Calculated properties

Y2ZrN2 (yttrium zirconium nitride) (space group R-3m); rVV10; density of states within about 0.2 eV of the Fermi level 0.498 states/eV per atom; shear modulus (Hill average) 36.77 GPa; Young's modulus (Hill average) 99.66 GPa; elastic constant C11 244.4 GPa; elastic constant C12 60.56 GPa; elastic constant C13 52.36 GPa
Pd4Pt2Ge3 (palladium platinum germanide) (space group Amm2); hybrid DFT (HSE06); calculated band gap 0.00 eV
CdZn2Se3 (space group P3m1), at 3 GPa; hybrid DFT (HSE06); calculated smallest direct gap 1.925 eV
Co-Ni compound CoNi5 (space group Cmmm), same cell size and shape as CoCu5; EAM (force field); lowest optical phonon at the zone centre (negative if imaginary) 160.4 cm⁻¹